First-principles data

α-GaN, Al_Ga-N_i complex, charge +2, spin 1/2, about C1 symmetry, nucleus: Ga with 4 N at 1.94 to 1.96 Å, 3.95 Å from the atom with the most spin by r²SCAN on HSE06 geometries -> nuclear quadrupole coupling constant (NQCC) of gallium-69 5.99 MHz, local spin population from Voronoi analysis -0.001 electrons